monoclinic HfO2 (space group P21/c), Sn on Hf's site next to interstitial H, net spin 0 μB at charge +1 and 1 μB at charge 0 | r²SCAN (remark: one charge is never the lowest (negative U); this method missed its lab check) | (+/0) defect level above the top of the valence band 3.70 eV | (+/0) defect level below the bottom of the conduction band 0.89 eV
bixbyite In2O3 (space group Ia-3), Zn on In's site next to a vacancy of In, on the In site with 6 O neighbours at a mean 2.18 Å and the In site with 6 O neighbours at a mean 2.19 Å, net spin 4 μB at charge +2 and 3 μB at charge +1 | DD-r2SCAN (remark: the same atoms are lower as another defect; the spin is unsure; the host itself traps this carrier about as well) | (2+/+) defect level above the top of the valence band 1.00 eV | (2+/+) defect level below the bottom of the conduction band 2.52 eV
MgAl2O4 spinel, substitutional zirconium impurity at the aluminum site | HSE06 (remark: less sure for a partly filled d or f shell; the host's gap may be too narrow; this method missed its lab check) | (+/0) defect level above the top of the valence band 5.73 eV | (+/0) defect level below the bottom of the conduction band 1.45 eV | (0/-) defect level above the top of the valence band 6.69 eV | (0/-) defect level below the bottom of the conduction band 0.49 eV
paired Co_Mo and O_S substitutionals at adjacent sites in free-standing monolayer 2H-MoS2 | rev-vdW-DF2 (remark: such values missed their lab check) | (+/0) defect level above the top of the valence band 0.33 eV | (+/0) defect level below the bottom of the conduction band 1.39 eV | ε(+1/0) vs. vacuum -5.83 eV | (0/-) defect level above the top of the valence band 1.36 eV | (0/-) defect level below the bottom of the conduction band 0.36 eV | ε(0/-1) vs. vacuum -4.80 eV
wurtzite GaN, substitutional lithium impurity at the gallium site paired with a substitutional oxygen impurity at the nitrogen site, net magnetization 1 μB (q = 0), 0 μB (q = -1) | HSE06 | (0/-) defect level above the top of the valence band 0.72 eV | (0/-) defect level below the bottom of the conduction band 2.49 eV
GaAl7N8 (space group Cm, #8), substitutional carbon impurity at the aluminum site, atomically ordered alloy, substitution at the 4b Wyckoff site, 4 neighbouring N atoms, average site–N distance 1.89 Å | r2SCAN with HSE06 band edges (remark: a charge may not be stable; the host's gap may be too narrow; this method missed its lab check) | (-/2-) defect level above the top of the valence band 5.03 eV | (-/2-) defect level below the bottom of the conduction band 0.20 eV
rutile TiO2, substitutional nickel impurity at the titanium site, net magnetization 1 μB (q = +1), 0 μB (q = 0) | DD-r2SCAN (remark: one charge is never the lowest (negative U); the spin is unsure; the same atoms are lower as another defect; depends on the cell's size; the host itself traps this carrier about as well) | (+/0) defect level above the top of the valence band 0.46 eV | (+/0) defect level below the bottom of the conduction band 3.02 eV
Fe substituting for Pd in freestanding pentagonal-structured monolayer PdSe2 | HSE06 (remark: such values missed their lab check) | (+/0) defect level above the top of the valence band 0.19 eV | (+/0) defect level below the bottom of the conduction band 2.02 eV | ε(+1/0) vs. vacuum -5.78 eV | (0/-) defect level above the top of the valence band 2.28 eV | (0/-) defect level below the bottom of the conduction band -0.07 eV | ε(0/-1) vs. vacuum -3.70 eV
MgZnO2 (space group Pmc21), Ru on Mg's site, an ordered alloy | HSE06 (remark: less sure for a partly filled d or f shell; the host's gap may be too narrow) | (2+/+) defect level above the top of the valence band 1.77 eV | (2+/+) defect level below the bottom of the conduction band 2.10 eV | (+/0) defect level above the top of the valence band 2.74 eV | (+/0) defect level below the bottom of the conduction band 1.13 eV
4H-SiC (space group P63mc), P on C's site next to a vacancy of C, on the hexagonal site of C and the quasi-cubic site of C, net spin 0 μB at charge +1 and 1 μB at charge 0 | DD-r2SCAN (remark: one charge is never the lowest (negative U)) | (+/0) defect level above the top of the valence band 2.36 eV | (+/0) defect level below the bottom of the conduction band 1.14 eV
InGaZnO4 (space group P2/m, #10), substitutional aluminum impurity at the gallium site paired with a fluorine interstitial, cation-ordered structure, total magnetic moment 2 μB for q = +1 and 1 μB for q = 0 | HSE06 (remark: the same atoms are lower as another defect) | (+/0) defect level above the top of the valence band 0.43 eV | (+/0) defect level below the bottom of the conduction band 2.59 eV
low quartz (SiO2), oxygen divacancy, N↑ − N↓ equivalent to 1 μB at q = +1 and 0 μB at q = 0, higher-lying local minimum at q = 0 | r²SCAN (remark: one charge is never the lowest (negative U); this method missed its lab check) | (+/0) defect level above the top of the valence band 4.37 eV | (+/0) defect level below the bottom of the conduction band 2.24 eV
HfZrO4 (space group Cmmm), Sc on Zr's site | DD-RSH-CAM (remark: less sure for a partly filled d or f shell; this method missed its lab check) | (0/-) defect level above the top of the valence band 1.39 eV | (0/-) defect level below the bottom of the conduction band 5.13 eV
InAl3P4 (space group P-43m, #215), substitutional iridium impurity at the indium site, ordered alloy | DD-RSH-CAM (remark: spin-orbit coupling matters here, and is left out; less sure for a partly filled d or f shell; a charge may not be stable) | (-/2-) defect level above the top of the valence band 2.52 eV | (-/2-) defect level below the bottom of the conduction band 0.03 eV
α-Al2O3 (space group R-3c), As on Al's site, net spin 1 μB at charge -3 and 0 μB at charge -4, in a metastable form at charge -3 | r²SCAN (remark: one charge is never the lowest (negative U); an unsure charge correction; this method missed its lab check) | (3-/4-) defect level above the top of the valence band 5.94 eV | (3-/4-) defect level below the bottom of the conduction band 1.21 eV
ferroelectric SrBi2Ta2O9, substitutional sodium impurity at the bismuth site | HSE06 (remark: the host's gap is unsure) | (3+/+) defect level above the top of the valence band 1.13 eV | (3+/+) defect level below the bottom of the conduction band 2.62 eV
2H-WSe2, molybdenum interstitial | DD-RSH-CAM (remark: a lower state may be missing; less sure for a partly filled d or f shell; this method missed its lab check) | (2+/+) defect level above the top of the valence band 0.45 eV | (2+/+) defect level below the bottom of the conduction band 1.06 eV
hafnon (HfSiO4), substitutional vanadium impurity at the hafnium site, net magnetization 1 μB (q = 0), 2 μB (q = -1) | r²SCAN (remark: this method missed its lab check) | (0/-) defect level above the top of the valence band 2.16 eV | (0/-) defect level below the bottom of the conduction band 3.83 eV
cubic Y2O3 (space group Ia-3, #206), substitutional calcium impurity at the yttrium site paired with a substitutional fluorine impurity at the oxygen site, lowest-energy structure taken separately for each charge | HSEsol (remark: not checked against measurements) | (0/-) defect level above the top of the valence band 5.44 eV | pressure coefficient of the (0/-1) transition level relative to the valence band maximum 15 meV/GPa | rate of change with pressure of EC − ET for the (0/-1) level 12 meV/GPa
Si2CN4 (space group Aea2), La on C's site | DD-RSH-CAM (remark: less sure for a partly filled d or f shell; this method missed its lab check) | (3+/+) defect level above the top of the valence band 2.34 eV | (3+/+) defect level below the bottom of the conduction band 5.12 eV | (+/0) defect level above the top of the valence band 3.00 eV | (+/0) defect level below the bottom of the conduction band 4.46 eV | (0/-) defect level above the top of the valence band 3.68 eV | (0/-) defect level below the bottom of the conduction band 3.77 eV
3C-GaP, gold interstitial | G₀W₀@r2SCAN + r2SCAN relaxation energies (remark: a lower state may be missing; spin-orbit coupling matters here, and is left out; less sure for a partly filled d or f shell; a charge may not be stable; not converged with the cell's size; not checked against measurements) | (+/0) defect level above the top of the valence band 1.63 eV | (0/-) defect level above the top of the valence band 1.63 eV
zinc-blende GaAs (space group F-43m), Pd on Ga's site, net spin 3 μB at charge 0 and 2 μB at charge -1 | DD-r2SCAN (remark: the spin is unsure) | (0/-) defect level above the top of the valence band 0.58 eV | (0/-) defect level below the bottom of the conduction band 0.76 eV
tetragonal GeO2, substitutional ruthenium impurity at the germanium site, net magnetization 3 μB (q = +1), 2 μB (q = 0) | HISS (remark: this method missed its lab check) | (+/0) defect level above the top of the valence band 1.24 eV | (+/0) defect level below the bottom of the conduction band 3.80 eV
wurtzite AlN (space group P63mc, #186), substitutional lithium impurity at the aluminum site paired with a substitutional yttrium impurity at the aluminum site, lowest-energy structure taken separately for each charge | DD-r2SCAN (remark: not checked against measurements) | (-/2-) defect level above the top of the valence band 2.48 eV | pressure coefficient of the (-1/-2) transition level relative to the valence band maximum 9 meV/GPa | rate of change with pressure of EC − ET for the (-1/-2) level 35 meV/GPa
monoclinic Ga2O3, substitutional titanium impurity at the gallium site, Ga site surrounded by 6 O atoms averaging 2.00 Å away, m_tot(q = +1) = 0 μB, m_tot(q = 0) = 1 μB | HSE06 | (+/0) defect level above the top of the valence band 3.51 eV | (+/0) defect level below the bottom of the conduction band 0.69 eV
an extra Sc atom in fluorosilicate glass (SiOF) with 7% F, mean over cells' lowest sites | HSE06 on r2SCAN geometries (remark: not checked against measurements; the glass is a bond-switching model) | (3+/2+) defect level above the top of the valence band 2.16 eV | (2+/+) defect level above the top of the valence band 3.21 eV | (+/0) defect level above the top of the valence band 5.82 eV
interstitial Pd atom in amorphous hydrogenated silicon carbonitride, a-SiCN:H, containing 39 at.% H, averaged over cells with only the lowest-energy site of each counted | PBEsol on r2SCAN geometries (remark: not checked against measurements; the glass is a bond-switching model) | (2+/0) defect level above the top of the valence band 0.32 eV | (0/-) defect level above the top of the valence band 3.02 eV
β-Si3N4, substitutional oxygen impurity at the nitrogen site paired with a nitrogen vacancy defect, on N bonded to 3 Si at 1.73 Å on average and N bonded to 3 Si at 1.74 Å on average, magnetization 0 μB per cell at charge 0 and 1 μB per cell at charge -1, not the lowest-energy form at charge -1 | HISS (remark: this method missed its lab check) | (0/-) defect level above the top of the valence band 5.15 eV | (0/-) defect level below the bottom of the conduction band 1.48 eV
luzonite Ga3AlAs4, tantalum interstitial, ordered alloy | HSE06 (remark: a lower state may be missing; spin-orbit coupling matters here, and is left out; less sure for a partly filled d or f shell; this method missed its lab check) | (2+/+) defect level above the top of the valence band 0.91 eV | (2+/+) defect level below the bottom of the conduction band 0.76 eV | (+/0) defect level above the top of the valence band 1.32 eV | (+/0) defect level below the bottom of the conduction band 0.35 eV
orthorhombic PbZrO3, substitutional bismuth impurity at the zirconium site | r2SCAN with HSE06 band edges (remark: spin-orbit coupling matters here, and is left out; the host's gap is unsure; this method missed its lab check) | (-/3-) defect level above the top of the valence band 3.53 eV | (-/3-) defect level below the bottom of the conduction band 0.32 eV
CuAu-I GaAlAs2, substitutional rhenium impurity at the aluminum site, ordered alloy | G₀W₀@r2SCAN + r2SCAN relaxation energies (remark: spin-orbit coupling matters here, and is left out; less sure for a partly filled d or f shell; not converged with the cell's size; not checked against measurements) | (+/0) defect level above the top of the valence band 0.69 eV
WO3 (space group P21/c, #14), substitutional rhenium impurity at the tungsten site | DD-RSH-CAM (remark: spin-orbit coupling matters here, and is left out; not converged with the cell's size; less sure for a partly filled d or f shell; a lower state may be missing) | (+/0) defect level above the top of the valence band 2.88 eV | (+/0) defect level below the bottom of the conduction band 0.98 eV | (0/-) defect level above the top of the valence band 3.15 eV | (0/-) defect level below the bottom of the conduction band 0.71 eV